{"formula": "TaZr2Si3C6", "sg": "P3m1, #156", "xc": "PET-MAD-S 1.6 (machine-learned potential)", "Voigt–Reuss–Hill shear modulus [GPa]": 45.99, "E_Hill [GPa]": 127.1, "C11 [GPa]": 324.6, "C12 [GPa]": 94.93, "C13 [GPa]": 100.4, "C33 [GPa]": 378.8}
{"formula": "CoAgNi4Ga2", "sg": "I4/mmm", "xc": "SevenNet-0 (machine-learned potential)", "Voigt–Reuss–Hill shear modulus [GPa]": 54.26, "E_Hill [GPa]": 147.7, "highest Gamma-point phonon wavenumber of the calculated cell [1/cm]": 279.0, "Hill-averaged Poisson ratio": 0.361, "polycrystalline longitudinal elastic wave velocity vl [km/s]": 5.234, "transverse sound velocity vt of the polycrystalline aggregate [km/s]": 2.442}
{"formula": "Ba2SrMg2Bi4", "sg": "C2/m, #12", "xc": "PET-OMAD-S (machine-learned potential)", "Voigt–Reuss–Hill shear modulus [GPa]": 17.29, "E_Hill [GPa]": 42.81, "Hill-averaged Poisson ratio": 0.238, "polycrystalline longitudinal elastic wave velocity vl [km/s]": 2.743, "transverse sound velocity vt of the polycrystalline aggregate [km/s]": 1.609, "Debye temperature (elastic) [K]": 163.2}
{"formula": "Ru2CoAl4", "sg": "R-3m, #166", "xc": "MACE-MPA-0 (machine-learned potential)", "Voigt–Reuss–Hill shear modulus [GPa]": 64.13, "E_Hill [GPa]": 169.6, "C11 [GPa]": 263.2, "C12 [GPa]": 110.8, "C13 [GPa]": 98.05, "C33 [GPa]": 289.4}
{"formula": "KInSi", "sg": "P-6m2, #187", "xc": "DFT-PBEsol", "Voigt–Reuss–Hill shear modulus [GPa]": 18.84, "E_Hill [GPa]": 46.43, "C11 [GPa]": 95.86, "C12 [GPa]": 32.04, "C13 [GPa]": 3.50, "C33 [GPa]": 34.36}
{"formula": "TaNbMo4", "sg": "P-3m1, #164", "xc": "PET-OMat-S (machine-learned potential)", "Voigt–Reuss–Hill shear modulus [GPa]": 84.48, "E_Hill [GPa]": 225.6, "C11 [GPa]": 339.3, "C12 [GPa]": 169.7, "C13 [GPa]": 183.6, "C33 [GPa]": 305.4}
{"formula": "KHClI", "sg": "Pm, #6", "xc": "DFT-PBEsol", "Voigt–Reuss–Hill shear modulus [GPa]": 2.68, "E_Hill [GPa]": 7.03, "Hill-averaged Poisson ratio": 0.310, "polycrystalline longitudinal elastic wave velocity vl [km/s]": 2.042, "transverse sound velocity vt of the polycrystalline aggregate [km/s]": 1.071}
{"formula": "HfRuRh2B", "sg": "P4/mmm, #123", "xc": "MACE-MPA-0 (machine-learned potential)", "Voigt–Reuss–Hill shear modulus [GPa]": 111.3, "E_Hill [GPa]": 289.6, "C11 [GPa]": 436.5, "C12 [GPa]": 136.1, "C13 [GPa]": 146.2, "C33 [GPa]": 450.9}
{"formula": "MgAu2AgAl2", "sg": "P-3m1, #164", "xc": "SevenNet-l3i5 (machine-learned potential)", "Voigt–Reuss–Hill shear modulus [GPa]": 15.84, "E_Hill [GPa]": 45.05, "C11 [GPa]": 146.1, "C12 [GPa]": 101.2, "C13 [GPa]": 80.45, "C33 [GPa]": 95.70}
{"formula": "Ti3Ru2Ga", "sg": "P4/mmm, #123", "xc": "MACE-MPA-0 (machine-learned potential)", "Voigt–Reuss–Hill shear modulus [GPa]": 50.58, "E_Hill [GPa]": 136.9, "C11 [GPa]": 258.3, "C12 [GPa]": 120.2, "C13 [GPa]": 142.1, "C33 [GPa]": 149.1}
{"formula": "K4Li4Te3Se", "sg": "Pm, #6", "xc": "PET-OMAD-S (machine-learned potential)", "Voigt–Reuss–Hill shear modulus [GPa]": 13.88, "E_Hill [GPa]": 34.32, "highest Gamma-point phonon wavenumber of the calculated cell [1/cm]": 309.3, "energy relative to the composition-weighted average of KLiTe and KLiSe in their Pnma forms [meV per atom]": 8.272, "Hill-averaged Poisson ratio": 0.236, "polycrystalline longitudinal elastic wave velocity vl [km/s]": 3.472}
{"formula": "Ti2Si3C5", "sg": "P3m1, #156", "xc": "MACE-MPA-0 (machine-learned potential)", "Voigt–Reuss–Hill shear modulus [GPa]": 82.65, "E_Hill [GPa]": 215.0, "C11 [GPa]": 329.9, "C12 [GPa]": 134.7, "C13 [GPa]": 116.2, "C33 [GPa]": 247.0}
{"formula": "WMo2Pt", "sg": "Ama2, #40", "xc": "EAM (force field)", "Voigt–Reuss–Hill shear modulus [GPa]": 114.0, "E_Hill [GPa]": 302.3, "Hill-averaged Poisson ratio": 0.326, "polycrystalline longitudinal elastic wave velocity vl [km/s]": 5.505, "transverse sound velocity vt of the polycrystalline aggregate [km/s]": 2.795, "Debye temperature (elastic) [K]": 368.3}
{"formula": "Ba3Al3Ge2SbO14", "sg": "P321, #150", "xc": "SevenNet-l3i5+D3(BJ) (machine-learned potential)", "Voigt–Reuss–Hill shear modulus [GPa]": 46.19, "E_Hill [GPa]": 119.8, "C11 [GPa]": 146.3, "C12 [GPa]": 66.36, "C13 [GPa]": 73.55, "C33 [GPa]": 166.8}
{"formula": "CoAg2Cu", "sg": "P4/mmm", "xc": "SevenNet-0 (machine-learned potential)", "Voigt–Reuss–Hill shear modulus [GPa]": 26.42, "E_Hill [GPa]": 72.80, "C11 [GPa]": 168.1, "C12 [GPa]": 54.02, "C13 [GPa]": 83.86, "C33 [GPa]": 117.1}
{"formula": "SnSi7", "sg": "R3", "xc": "DFT-PBEsol", "Voigt–Reuss–Hill shear modulus [GPa]": 52.23, "E_Hill [GPa]": 127.7, "C11 [GPa]": 147.2, "C12 [GPa]": 41.84, "C13 [GPa]": 46.52, "C33 [GPa]": 127.8}